Calculated properties

When CoS₃ [Pnnm, #58] is calculated with r²SCAN+rVV10, the net magnetic moment is 0.00 μB per atom.